Calculated properties

Ba5Sb2P2 [Cc, #9]
functional: r2SCAN
ρ: 4.927 g/cm³
average nearest-neighbor distance: 3.153 Å
unit-cell edge length a: 17.31 Å
length of lattice vector b: 8.756 Å
c: 8.828 Å
lattice parameter β (conventional cell): 90.70 degrees

BaSn2N2 (barium tin nitride) [R-3m, #166]
functional: vdW-DF2
remark: doubtful: it relaxed to a cell whose proportions differ from the given one's by over 8%
B0: 31 GPa

Sr2SnBi2 [Cmc21]
functional: PET-OMat-S (machine-learned potential)
B0: 27 GPa

NaLiTe (sodium lithium telluride) [P4/nmm, #129]
functional: PBEsol
Voigt–Reuss–Hill shear modulus: 14.87 GPa
Hill-averaged Young's modulus: 37.23 GPa
elastic stiffness constant C11: 52.34 GPa
elastic stiffness constant C12: 6.85 GPa
elastic stiffness constant C13: 16.24 GPa

Na2InScS4 (sodium indium scandium sulfide) [P-3m1, #164]
functional: r2SCAN
lowest optical phonon frequency at Γ (imaginary shown as negative): 40.49 cm⁻¹
average high-frequency dielectric constant: 5.359
long-wavelength index of refraction (isotropic average): 2.315
birefringence n∥ − n⊥ relative to the optic axis: -0.344

Sc-Ru-Ni-Zn compound ScRuNiZn [Pmmm, #47]
functional: r2SCAN
density of states within about 0.2 eV of the Fermi energy: 0.453 states/eV per atom
average band velocity magnitude at EF: 4.512 10⁵ m/s
unscreened plasma energy averaged over polarisation directions: 4.525 eV
directionally averaged resistivity–mean free path product: 12.57 10⁻¹⁶ Ω m²

ScAuO2 [P63/mmc], +1% biaxial strain in the (0001) plane, other dimensions held
functional: PBEsol
electron band mass: 0.63 m₀

Nb-Ru compound NbRu5 [Cmmm, #65], on the lattice of NbNi5
functional: MACE-MPA-0 (machine-learned potential)
remark: without LO-TO splitting
highest phonon wavenumber at q = 0 (without LO–TO splitting): 332 cm⁻¹

CaRh2Zn2B (calcium rhodium zinc boride) [P4/mmm, #123]
functional: AM05
density of states within about 0.2 eV of the Fermi energy: 0.362 states/eV per atom

BaLa2Hg3 [P4/mmm]
functional: HSE06
calculated band gap: 0.00 eV

TaV2C3 [P-6m2]
functional: r2SCAN
remark: doubtful
average volume per atom: 10.1 Å³ per atom

CaY2SnO6 (calcium yttrium tin oxide) [R3, #146]
functional: MACE-MPA-0 (machine-learned potential)
average volume per atom: 14.4 Å³ per atom